Computed values

| Formula | Space group | Method | Remark | Result |
|---|---|---|---|---|
| TiNb2(201) | P2_1/m | r²SCAN+rVV10 | - | surface energy σ 2.37 J/m2 |
| GeI2Br2 | F-43m | r²SCAN+rVV10 | - | modulus of rigidity 4 GPa; elastic modulus (E) 9 GPa |
| ordered SiSe1.2S0.8 | I-4 | DFT (r2SCAN) | - | crystal density 2.27 g/cc; energy relative to competing phases 27 meV per atom; E_coh per atom 3.95 eV/atom |
| Cs2MgSnTe4 | C2/c | r²SCAN+rVV10 | - | bulk modulus B_0 18 GPa |
| Al7O3(PO4)5 | C2 | DFT (r2SCAN) | - | bulk modulus B_0 41 GPa |
| BaSrPH | P2_1/c | DD-RSH-CAM with spin-orbit coupling | - | calculated difference between the lowest direct and fundamental band gaps (E_dir − E_g) in DD-RSH-CAM 0.28 eV |
| CdIn2S4 | Fd-3m | r²SCAN with the gap of HSE06, with independent particles | - | film extinction coefficient at 633 nm 0.00; film n at 633 nm 2.63 |
| Ti5O4N3 | C2/m | DFT (r2SCAN) | - | bulk modulus B_0 217 GPa |
| BaSrSiO3(CN2) | R3c | PBE0 | without LO-TO splitting | ω_max(Γ) 2203 1/cm |
| Ca2CrVO6 | P21/c | r²SCAN+U | - | bulk modulus B_0 191 GPa |
| Pt3Te2 | R-3m | r²SCAN+D4 | - | magnetic moment per atom 0.00 Bohr magnetons per atom |
| MgTi2N3 | C2/m | Meep, on r²SCAN | - | wire-grid polarisation extinction ratio for 248 nm light 44.1 dB; WGP transmission T (λ = 248 nm) 39 % |